When Mg<sub>48</sub>Si<sub>34</sub>O<sub>147</sub>H<sub>62</sub> (Pm, monoclinic) is calculated with BLYP, the volume per atom is 10.7 Å³/atom.